According to r2SCAN+rVV10, Mn2VS4 (Imma, No. 74) has a site magnetic moment (max.) of 4.05 Bohr magnetons, a μ_0M_s of 0.54 T, an abs((N_↑ − N_↓)/(N_↑ + N_↓)) at EF of 100 % and an E(lowest non-FM order) − E(FM) of -6 meV per magnetic atom.
At the r²SCAN level, FeAlSi (Fdd2, No. 43) shows a site magnetic moment (max.) of 1.23 Bohr magnetons, a μ_0M_s of 0.32 T, an abs((N_↑ − N_↓)/(N_↑ + N_↓)) at EF of 100 % and an E(lowest non-FM order) − E(FM) of 45 meV per magnetic atom.
At the r²SCAN level, Li7NiPd12B4 (R3, No. 146) (remark: the magnetic order is undecided) shows a site magnetic moment (max.) of 0.99 Bohr magnetons, a μ_0M_s of 0.00 T, an abs((N_↑ − N_↓)/(N_↑ + N_↓)) at EF of 0.00 % and an E(lowest non-FM order) − E(FM) of -2 meV per magnetic atom.
According to r2SCAN+rVV10, Ti4Te5 (C2/c, No. 15) has a site magnetic moment (max.) of 1.06 Bohr magnetons, a μ_0M_s of 0.00 T, an abs((N_↑ − N_↓)/(N_↑ + N_↓)) at EF of 75 % and an E(lowest non-FM order) − E(FM) of -20 meV per magnetic atom.
At the r2SCAN+U level, Ti2WO6 (P21/m) shows a site magnetic moment (max.) of 0.84 Bohr magnetons, a μ_0M_s of 0.00 T and an E(lowest non-FM order) − E(FM) of -16 meV per magnetic atom.
Experiment gives NiFe2O4 (inverse spinel, Fd-3m) an ordered moment of 4.73 μB (for Fe, octahedral B site, neutron diffraction). Experiment gives NiFe2O4 (spinel, Fd-3m) a saturation magnetisation of 0.34 T (saturation). According to r2SCAN+U, NiFe2O4 (C2/m, No. 12) has a site magnetic moment (max.) of 3.96 Bohr magnetons, a μ_0M_s of 0.32 T and an E(lowest non-FM order) − E(FM) of -185 meV per magnetic atom.
According to r²SCAN, ReMnGe2 (Pmc2_1, No. 26) has a site magnetic moment (max.) of 3.28 Bohr magnetons, a μ_0M_s of 0.00 T, an abs((N_↑ − N_↓)/(N_↑ + N_↓)) at EF of 0.00 % and an E(lowest non-FM order) − E(FM) of -16 meV per magnetic atom.
According to r²SCAN, Ir2O3 (Pm, No. 6) (remark: the magnetic order is undecided) has a site magnetic moment (max.) of 0.19 Bohr magnetons, a μ_0M_s of 0.01 T, an abs((N_↑ − N_↓)/(N_↑ + N_↓)) at EF of 1 % and an E(lowest non-FM order) − E(FM) of 2 meV per magnetic atom.